1. N2H4* dissociation to NH2NH* + H* on NH/Ir(111) with 3.9 NH species/nm², A = 1.03 nm²: harmonic transition-state theory on RPBE//rev-vdW-DF2 (remark: the layer has a lower arrangement that the search missed; the search may have missed a lower arrangement of the layer; any barrier to entering the layer is left out) log10 of the reaction probability per collision from the gas (300 °C, if the layer doesn't block it) -8.2
2. hydroxylated monoclinic ZrO2(-111), with 4.5 bridging OH per nm², reaction O-H* + Ru(tmm)(CO)3 → O-Ru(CO)3(tmm·H)* (Ru(tmm)(CO)3 = tricarbonyl(trimethylenemethane)ruthenium) at a full inhibitor layer of bis(dimethylamino)dimethylsilane (bound by SiMe2(NMe2)2 + H* → SiC4H12N* + C2H7N; 2.3 per nm²), 1.33 nm² cell, gas at 10 Pa: transition-state theory on HSE06-D3(BJ)//r2SCAN+rVV10 (remark: not checked against measurements; from a constrained structure, not a true saddle; other bonds change too; the final products' energy is unknown; the reference layer relaxed to a lower form; with estimated vibrations) log10 of the net rate per site in s⁻¹, ignoring competing reactions (150 °C) -48.1, log10 of the net rate per site in s⁻¹, ignoring competing reactions (250 °C) -39.0, log10 of the net rate per site in s⁻¹, ignoring competing reactions (350 °C) -32.8
3. vitreous TiO2, reaction Ti-O + HF → Ti-F + H-O of one molecule with one Ti-O bond, for cleavage of one 1.78 Å bond selected for a low transition-state energy, where the attacked Ti has 5 O neighbors and the departing O has 2 Ti neighbors, with an Ti–O–Ti angle of 131°: PBE0-D3(BJ) on r2SCAN+rVV10 geometries (remark: barely checked against measurements; a learned potential made the glass; other bonds change too; probably about 0.2 eV too low, to judge by coupled cluster on molecules; the search is unsure in glasses with a metal; the attacked bond doesn't fully break; the energy may include a settling of the glass) transition-state energy (relative to the free gas and the empty glass) 0.00 eV
4. gas-phase dissociation SnMe3(NCO)⁻ → SnMe3 + NCO⁻: ωB97M-V//ωB97X-D3(BJ) (remark: not checked against measurements) dissociation energy at 0 K 0.85 eV
5. HCHO/hydroxylated m-HfO2(-111), OH density 2.3 nm⁻² terminal and 2.3 nm⁻² bridging, adsorbed as the whole molecule, 0.76 per square nanometre: rev-vdW-DF2//r2SCAN+rVV10 (remark: not checked against measurements; a bond of the surface opens) adsorption energy (negative if bound) -1.27 eV
6. CH2CHCCH adsorbed on Cu(111): optB88-vdW//rev-vdW-DF2 (remark: the same calculation in rev-vdW-DF2 missed its lab check on binding energies) harmonic free energy of adsorption at 10 Pa (200 °C) -0.01 eV, harmonic free energy of adsorption at 10 Pa (300 °C) 0.27 eV, harmonic free energy of adsorption at 10 Pa (400 °C) 0.54 eV
7. amorphous oxide of In and Zn in the atomic ratio 1:3, Zn atom (bonded to 4 O; 3.73 Å from the defect) at an O vacancy holding one H (charge +1; as H on metal; the missing O was bonded to 2 In and 1 Zn; nearest metals Zn at 1.8 Å, In at 2.1 Å, Zn at 2.7 Å, In at 2.7 Å and Zn at 2.9 Å): LAK on r2SCAN geometries (remark: such values missed their lab check; a learned potential made the glass; includes a lasting rearrangement of the glass) quadrupole coupling C_Q of ⁶⁷Zn 20.3 MHz
8. initially unpassivated, dimerized silicon (100) in the buckled p(2×2) structure, after taking up 0.8 HF per nm² by adsorption, cell area 1.18 nm²: r2SCAN+rVV10 mean Bader charge before the modification (surface Si bonded to 1 F of the added atoms) 0.32 e, mean Bader charge after the modification (surface Si bonded to 1 F of the added atoms) 0.87 e, mean length of the intact back bonds to Si before the modification (surface Si bonded to 1 F of the added atoms) 2.370 Å, mean length of the intact back bonds to Si after the modification (surface Si bonded to 1 F of the added atoms) 2.375 Å
9. NiCl2(10-14) slab with one more NiCl2 unit, reaction Ni(acac)2* → Ni(acac)2(g) at the added Ni atom (originally bonded to 4 Cl), cell area 1.44 nm²: rev-vdW-DF2//r2SCAN+rVV10 (remark: not checked against measurements; another spin state is close in energy; its electronic state is in doubt) desorption energy of the etch product 0.76 eV
10. thermal Rh ALD (precursor: Rh(C2H4)2(acac), reactant: O2, substrate: Rh(111)), doses: 10 Pa for 2 s then 100 Pa for 10 s, with 5 s purges, acac: acetylacetonate: a mean-field microkinetic model on r2SCAN+rVV10//rev-vdW-DF2 (worse than guessing on published processes) (remark: this model missed its lab check; depends on steps whose barriers are unknown; the model has no sink for the precursor's carbon, so any that stays limits growth; no sign that the precursor is stable; the slab's lower magnetic state isn't used) highest temperature of the ALD window (scanned from 50 to 400 °C) 400 °C
11. amorphous Ga-Zn oxide (Ga:Zn = 1:1), O atom (neighbours Ga at 1.87 Å (which has 4 O), Ga at 1.90 Å (5 O), Zn at 1.96 Å (4 O)), defect-free, quenched sample 2: r²SCAN (remark: not checked against measurements; a learned potential made the glass) initial-state O 1s binding-energy shift (relative to its element's mean in the defect-free film) -0.48 eV
12. amorphous SiO2 with 4.1 OH per nm², bis(tert-butylimido)bis(dimethylamido)molybdenum adsorbed on a full inhibitor layer of (dimethylamino)trimethylsilane (bound by SiMe3(NMe2) + H* → SiC3H9* + C2H7N; 2.8 per nm²), 1.45 nm² cell, gas at 10 Pa: transition-state theory on optB88-vdW//r2SCAN+rVV10 (remark: not checked against measurements; one patch of a glass that a learned potential made; the slab has a lower form; with estimated vibrations) log10 of the equilibrium fractional coverage by the intact molecule, ignoring reactions (250 °C) -7.0
13. Pca2₁ Hf0.5Zr0.5O2 with 6.25% Ti on the cation sites, uniform switching with polar-spacer interchange, (111) film, ε_biax = +1%, one quasirandom Hf15Zr15Ti2O64 cell: r2SCAN+rVV10 (remark: not checked against measurements) energy of the reversed state relative to the start, with the dopants left in place 0.1 meV per formula unit, spontaneous polarization (half the charge switched along c) 49.3 μC/cm², spontaneous polarization (normal to the film) 28.5 μC/cm²
14. intermetallic ZrNi2Al5 [I4/mmm], grain-boundary-free, perfectly rough surfaces (p = 0), orientationally averaged: PBEsol + a Boltzmann size-effect model (remark: not checked against measurements; its bulk resistivity comes from a calculation that missed its lab check) square-wire resistivity at 295 K (5 nm wide) 60.0 μΩ cm, square-wire resistivity at 295 K (10 nm wide) 38.0 μΩ cm, square-wire resistivity at 295 K (20 nm wide) 26.8 μΩ cm, square-wire resistivity at 295 K (50 nm wide) 20.1 μΩ cm
15. Σ11 (77-1)/(-5-57)[1-10] asymmetric tilt grain boundary in rock-salt MgO: PBEsol (remark: not checked against measurements) grain boundary energy 2.316 J/m²
16. LaCl3(10-10) slab, top La atom (originally bonded to 8 Cl) carrying 3 CH3 (the surface has 3 Cl fewer), cell area 1.96 nm²: r2SCAN+rVV10 Bader charge of the La atom 2.05 e, total Bader charge of the ligands -1.90 e, outward displacement of the La atom 0.03 Å, length of the La atom's shortest bond to the surface 2.93 Å, number of the La atom's remaining bonds to the surface 5
17. amorphous In-Ga-Zn-O (In:Ga:Zn = 5:1:3), O atom (bonded to 1 In and 3 Zn; 3.67 Å from the defect) at an O vacancy (charge +2; the missing O was bonded to 3 In; nearest metals In at 2.3 Å, In at 2.6 Å, In at 2.6 Å, Zn at 2.9 Å and In at 2.9 Å): LAK on r2SCAN geometries (remark: such values missed their lab check; a learned potential made the glass) quadrupole coupling C_Q of ¹⁷O 2.85 MHz
18. amorphous In-Ga-Zn oxide (In:Ga:Zn = 1:1:2), O atom (bonded to 1 In, 1 Ga and 2 Zn; 3.23 Å from the defect) at interstitial H (charge -1; as H on metal; nearest metals Zn at 1.7 Å, Zn at 1.9 Å, In at 2.2 Å, Zn at 2.7 Å and Ga at 3.5 Å): r²SCAN (remark: not checked against measurements; a learned potential made the glass; usually not the lowest form at this charge; without the cell's charged background, about 0.2 eV higher per unit of positive charge; with the core hole its sign may differ) initial-state O 1s binding-energy shift (relative to its element's mean in the defect-free film) -0.07 eV, initial-state O 1s binding-energy shift (relative to the same atom without the defect) -0.20 eV
19. 4H-SiC [P63mc], P on Si's site next to interstitial N, 4H polytype, charge +1, spin 1/2, on the quasi-cubic site of Si, about C1 symmetry, nucleus: P with 4 C at 1.73 to 1.82 Å, part of the defect, 1.73 Å from the atom with the most spin: r2SCAN on HSE06 geometries net spin on the atom (in its Voronoi cell) 0.009 electrons
20. alpha-Ti [P63/mmc], W migration by the vacancy mechanism, path: the lowest for long-range travel within one plane, on Ti's site, paired with a vacancy of Ti: RPBE (remark: a rival form or path lies close; the same calculation in PBEsol missed its lab check) migration volume (positive if pressure raises the barrier) -1.5 Å³, slope of the migration barrier with tensile biaxial strain in the (001) plane -29 meV/%, slope of the migration barrier with tensile strain under uniaxial stress along [100] (minimum over orientations) -58 meV/%, slope of the migration barrier with tensile strain under uniaxial stress along [100] (maximum over orientations) 56 meV/%
21. CsHgBr3 [Pm-3m], r2SCAN structure: r2SCAN + Boltzmann transport with a constant mean free path (remark: this method missed its lab check; without dispersion, so weakly bound layers or chains may lie too far apart; the mean Hall coefficient's sign depends on the scattering that is assumed) ordinary weak-field Hall coefficient at 295 K (negative if electron-like) 73.0 ×10⁻¹⁰ m³/C
22. gas-phase dissociative ionization e⁻ + SnEtCl2 → SnEtCl + Cl⁺ + 2 e⁻: CCSD(T)//ωB97X-D3(BJ) (remark: not checked against measurements) thermochemical threshold energy at 0 K 15.45 eV
23. Al_i in amorphous MgAl2O4, E_F = E_CBM − E_g/2: HSE06 on r2SCAN geometries (remark: not checked against measurements; a learned potential made the glass) most stable charge state 3 e
24. gaseous NHCl2, name: dichloroamine: CCSD(T)//ωB97X-D3(BJ) vertical ionization energy 10.40 eV
25. Ge(100)-p(2×2) + 12.5 Br/nm², adsorbed on the bare buckled-dimer surface, reaction 1/2 Br2(g) → Br(surface), cell area 1.28 nm²: RPBE//r2SCAN+rVV10 (remark: r2SCAN+rVV10 missed its lab check on metals; a rebuilt layer, which a real surface needn't reach) mean reaction energy (from zero up to this coverage) -0.95 eV, mean reaction energy (from 9.4 per nm² up to this coverage) -0.63 eV
26. β-silicon nitride [P6_3/m], complex of carbon substituting for nitrogen and an interstitial hydrogen atom, charge 0, Cs symmetry, local vibrational mode: the highest of 2, mainly a stretch of C-H: r²SCAN harmonic wavenumber 2929 cm-1, harmonic wavenumber (D in place of the defect's H) 2145 cm-1, harmonic wavenumber (¹³C in place of ¹²C at the defect's C) 2922 cm-1
27. BO on tetragonal MoSi2(112) with Si termination: r2SCAN+rVV10//rev-vdW-DF2 (remark: the same calculation in rev-vdW-DF2 missed its lab check) formation energy (against BH3(g), H2O(g) and H2(g)) -1.65 eV
28. abstraction reaction ZrCl4 + SiCl3 → ZrCl3 + SiCl4 in the gas phase: ωB97X-D3(BJ) Zr-Cl distance (reacting bond in the first reactant) 2.31 Å, Zr-Cl Mayer bond order (reacting bond in the first reactant) 1.12, Hirshfeld charge on the Zr in the first reactant 0.63 e
29. Si on C's site near the interface of SiO2 on 4H-SiC(11-20), 6.8 Å into the 4H-SiC from interface 2, at a site bonded to 4 Si: TASK (remark: one site in one model; shallow levels aren't counted) stable charge with the Fermi level at the VBM of 4H-SiC 1 e, stable charge with the Fermi level at the CBM of 4H-SiC 0.00 e
30. (001)-(2×1) surface of Si with a Ge surface layer one atom thick, clean away from the reaction site, reaction H* + H* → H2(g) (recombinative desorption) at neighbouring atoms of two dimers in one row (Ge-H and Ge-H), surface supercell of 2.36 nm²: r2SCAN+rVV10 (remark: a state with two lone dangling bonds may have a lower, spin-polarized form) zero-point correction to the reaction energy (to the separated products) -0.14 eV
31. 0°-aligned WSe2/WSe2 bilayer (bottom layer AbA, top layer BcB), stacking listed bottom to top, anions in uppercase: rev-vdW-DF2 with spin-orbit coupling (remark: not checked against measurements) theoretical band gap 1.07 eV
32. amorphous Al2O3 surface bearing 7.2 OH groups per nm², reaction O-[C4H12NSi]* + Mo(NtBu)2(NMe2)2 → O-Mo(NtBu)2(NMe2)* + [C4H12NSi]NMe2 (Mo(NtBu)2(NMe2)2 = bis(tert-butylimido)bis(dimethylamido)molybdenum) at a full inhibitor layer of bis(dimethylamino)dimethylsilane (bound by SiMe2(NMe2)2 + H* → SiC4H12N* + C2H7N; 1.8 per nm²), less one molecule per cell,, supercell area of 1.11 nm²: optB88-vdW//r2SCAN+rVV10 (remark: not checked against measurements; an unconfirmed saddle; one patch of a glass that a learned potential made; other bonds change too; the slab has a lower form) transition-state energy (relative to the separated reactants) 0.11 eV